Ga3AlP2Sb2 (Cm) by rSCAN → electron band mass 0.12 m₀
Mo2Ni2Cu2AlIr (Pmmm), 2 + 2 superlattice by PBEsol → density of states N(E) averaged over approximately E_F ± 0.4 eV 0.998 states/eV per atom
Cd2AsBr, sheet, two layers, parallel, Cd over Cd by HSE06 (remark: doubtful) → E_vac − E_VBM 4.9 eV
LiAgTa2O6 (No. 148), 2/2 superlattice by MACE-MPA-0 (machine-learned potential) → isotropic shear modulus μ (Hill approximation) 81.75 GPa, VRH-averaged elastic modulus E 206.7 GPa, Poisson's ratio (Hill) 0.264, longitudinal wave speed c_L in a polycrystal 5.626 km/s, transverse acoustic velocity v_T in polycrystalline form 3.185 km/s, Debye temperature from elastic constants 463.2 K
CdMnS2 (No. 156) by PBE → maximum spin magnetic moment on a single atom 4.233 μ_B
InS, 2D sheet, bilayer, parallel stacking, S over In by LDA → E_vac − E_VBM 6.3 eV
HfIn (Pnma) by PBEsol → V/N 22 Å^3/atom
ordered Hf0.5Ti0.5GeSi (No. 22), 1/1 superlattice by revPBE → ΔH_f -0.4 eV atom⁻¹
Bi4O4TeS (P4/nmm), 2 + 2 superlattice by MACE-MPA-0 (machine-learned potential) → ΔH_f -1.1 eV atom⁻¹
HfTiSiGe (Pmmm), 1 + 1 superlattice by optB86b-vdW → density of states N(E) averaged over approximately E_F ± 0.4 eV 0.565 states/eV per atom
SrPd2Ge2 (I4/mmm) by LAK → density of states N(E) averaged over approximately E_F ± 0.4 eV 0.516 states/eV per atom
NbSSe (No. 160) by PBE+D3(BJ) → ΔH_f -1.0 eV atom⁻¹
Ti4Al2CN (No. 187), 2/2 superlattice by LDA → density of states N(E) averaged over approximately E_F ± 0.4 eV 0.417 states/eV per atom
GaBNAs (No. 156) by AM05 → calculated bandgap energy 0.0 eV
HfMgZn4 (Pmma), 2 + 2 superlattice by PBE → ΔH_f -0.2 eV atom⁻¹
ordered Sn0.25Ge0.75Te0.25Se0.5S0.25 (No. 6), 1/1 superlattice by rev-vdW-DF2 → ΔH_f -0.3 eV atom⁻¹
AlPS2Se2 (No. 81) by PBE+rVV10L → hole effective mass (harmonic mean over directions) 0.941 m₀
SnPbCSi (Pm), 4 + 4 superlattice by PBEsol → density of states N(E) averaged over approximately E_F ± 0.4 eV 0.221 states/eV per atom
NbSe2, sheet, two layers, parallel, Se over Se by SCAN → work function φ 5.7 eV
YLuO3 (No. 156), 1/1 superlattice by mBJ → electron band mass 1.07 m₀
YScAlN3 (No. 10), 1/1 superlattice by PBEsol → density ρ 4.937 g/cc, average nearest-neighbor distance ⟨d_NN⟩ 2.185 angstrom, lattice constant a 5.541 angstrom, lattice parameter b 3.175 angstrom, lattice parameter c 7.756 angstrom, lattice parameter β (conventional cell) 90.37 deg
In3AlAs2P2 (Pmm2), 2 + 2 superlattice by PBE → density ρ 4.591 g/cc, average nearest-neighbor distance ⟨d_NN⟩ 2.526 angstrom, lattice constant a 4.210 angstrom, lattice parameter b 8.423 angstrom, lattice parameter c 11.90 angstrom, average distance between P and its 4 nearest neighbours 2.549 angstrom
Al3PSbAs (No. 25), 1/1 superlattice by LDA (remark: doubtful: it includes the strain energy of another functional's geometry) → ΔH_f -0.4 eV atom⁻¹
CoPtPdNi (No. 47) by LDA → density of states N(E) averaged over approximately E_F ± 0.4 eV 1.499 states/eV per atom, spin polarization P close to the Fermi level -57.30 %, maximum spin magnetic moment on a single atom 1.919 μ_B